Simulation summary

* low-density a-InGaZnO4 (ρ = 5.24 g/cm³), O atom (neighbours Ga at 1.80 Å (which has 2 O), Ga at 1.86 Å (4 O), Zn at 2.04 Å (4 O); 3.03 Å from the defect) at an O vacancy holding one H (charge 0; as H on metal; the missing O was bonded to 2 Ga and 1 Zn; nearest metals Ga at 2.1 Å, Ga at 2.5 Å, Zn at 2.7 Å, Ga at 3.4 Å and In at 3.4 Å): HSE06 on r2SCAN geometries (remark: not checked against measurements; a learned potential made the glass; this form is never the stable one in HSE06) isotropic ¹⁷O hyperfine constant a_iso -54.4 MHz, smallest-magnitude ¹⁷O A-tensor principal component -37.7 MHz, ¹⁷O hyperfine principal value (intermediate in magnitude) -38.5 MHz, principal ¹⁷O hyperfine coupling constant of largest magnitude -86.9 MHz
* reaction AlH(CH3)2* → AlH(CH3)* + CH3* on Al/Ni-terminated NiAl(110) precovered with 7.5 CH3 per nm², in-plane cell area 0.94 nm²: RPBE//rev-vdW-DF2 (remark: the barrier may be far too high, as the path may not begin at the reactant's lowest pose; counts from the reactant's rearranged layer; the top may be too high, as its layer is in a higher form than the reactant's) transition-state energy relative to the gas-phase reactant 1.16 eV, change in apparent activation energy relative to the clean surface, both measured from the gas phase 1.70 eV
* monoclinic (P21/c) HfO2 with Se on 3.12% of the anion sites, stress-free, Hf32O62Se2 cell: HSE06 on r2SCAN+rVV10 geometries (remark: not checked against measurements) ΔE relative to the polar Pca2_1 phase -76.7 meV per formula unit
* α-cristobalite SiO2(101) surface with 4.9 single silanol groups/nm², reaction O-SiH2(NHtBu)* + MeOH → O-SiH2(OMe)* + tBuNH2 (co-reactant's ligand exchange; following O-H* + SiH2(NHtBu)2 → O-SiH2(NHtBu)* + tBuNH2; the grafted Si is bonded to one O of the surface), in-plane supercell area of 1.63 nm²: HSE06-D3(BJ)//r2SCAN+rVV10 (remark: r2SCAN+rVV10 missed its lab check on barriers; a higher saddle may lie on the way; the saddle covers only part of the step) reaction barrier with respect to the adsorbed initial state 0.73 eV, relative energy of the TS (separated reactants = 0) -0.12 eV, effective barrier with desorption included (largest climb from any state to a later one along the reaction path) 0.79 eV
* NbAl3 (I4/mmm), iron-on-niobium substitution, Δμi ≤ 0 and vacancy E_f ≥ 0 as the only bounds on the rich limits, no limits from other compounds: r²SCAN (remark: not checked against measurements) heat of solution of bulk iron at the Nb-rich limit 1.68 eV, heat of solution of bulk iron at the Al-rich limit -0.24 eV
* clean Ni(111), ordered monolayer of the sulfonic acid C8H18O3S (R-SO3H → RSO3* + ½ H2, R = octyl): BEEF-vdW on rev-vdW-DF2 geometries (remark: this kind of calculation missed its lab check) surface density that minimises the energy per adsorbed molecule (3.21, 3.85 and 4.81 compared) 3.21 molecules/nm²
* gaseous SeO2Cl2, name: dichlorodioxoselenium: G0W0@ωB97X-D3(BJ)//ωB97X-D3(BJ) binding energy of occupied level 7, counted from the highest, with levels of like energy grouped 14.0 eV, binding energy of occupied level 8, counted from the highest, with levels of like energy grouped 16.2 eV, binding energy of occupied level 9, counted from the highest, with levels of like energy grouped 16.9 eV, binding energy of occupied level 10, counted from the highest, with levels of like energy grouped 17.4 eV
* 4H-SiC(0001), with one H on each top Si atom, etch step (*C)3Si• + HCl(g) → (*C)3SiCl + H(g) (the dangling bond taking Cl from HCl), 0.98 nm² cell: HSE06-D3(BJ)//r2SCAN+rVV10 (remark: not checked against measurements; on the hexagonally stacked one of this polytype's two terraces) ΔE_ads prior to reaction (< 0 when bound) -0.17 eV, overall reaction energy (isolated reactants to isolated products) -0.41 eV, final-state energy relative to the separated reactants (products still adsorbed) -0.42 eV, desorption energy E_des of the volatile product 0.01 eV
* O vacancy–F complex near the amorphous Al2O3/bixbyite In2O3(001) interface, d_int = 0.0 Å (in a-Al2O3, from interface #2): r²SCAN (remark: one site in one model; includes a wider rearrangement of the stack; a lower structure may be missing; not checked against measurements) Eb(F) (isolated-atom reference, EF = EV of bixbyite In2O3, positive if bound) 4.48 eV, binding energy relative to an isolated F atom with the Fermi level at midgap of bixbyite In2O3 (positive = bound) 5.32 eV, binding energy relative to an isolated F atom with the Fermi level at the conduction band minimum of bixbyite In2O3 (positive = bound) 6.15 eV
* C (Fd-3m), oxygen on a lattice site next to tin on a lattice site, q = +1, point group Cs: PBEsol at r2SCAN's lattice average O–C bond length over 2 bonds to the defect O 1.453 angstrom
* Ti2AlC (P6_3/mmc), scandium-on-aluminum substitution: r²SCAN (remark: not checked against measurements) heat of solution of scandium (references: bulk Sc and bulk Al) 1.14 eV
* Al2O3/In0.5Ga0.5As(110) with Ga_As near the interface, depth 5.1 Å into In0.5Ga0.5As from interface 1 (top In0.5Ga0.5As(110)/Al2O3 interface), bonded to 2 Ga and 2 In: r²SCAN (remark: one site in one model; one charge is only metastable; the same calculation in HSE06 missed its lab check) +2/+1 CTL relative to the In0.5Ga0.5As VBM -0.43 eV, +1/0 CTL relative to the In0.5Ga0.5As VBM -0.17 eV, -1/-2 CTL relative to the In0.5Ga0.5As VBM 0.40 eV